DFT results

Task: estimate the DD-PBE0 on HSE06 geometries result for a vacancy of Sn in rutile SnO2 in P42/mnm (charge -1, spin 1/2, about C1 symmetry, nucleus: Sn with 6 O at 2.04 to 2.09 Å, 4.13 Å from the atom with the most spin) (remark: the state is in doubt; the isotropic part lacks core polarization).
Answer: ¹¹⁹Sn isotropic hyperfine parameter 19.4 MHz and A$_{dip}$(¹¹⁹Sn) (A∥ = A$_{iso}$ + 2A_dip) -1.63 MHz